DFT results

compound  space group  case  functional  directionally averaged lattice thermal conductivity κL at room temperature [W m⁻¹ K⁻¹]  300 K lattice thermal conductivity (LTC) transverse to the c axis [W m⁻¹ K⁻¹]  Tr(κL)/3 at room temperature with zero isotopic mass variance [W m⁻¹ K⁻¹]
GaIn2P2Sb  I-4m2  external pressure of 1 GPa  PET-OMat-S (machine-learned potential)  8.604  10.29  8.677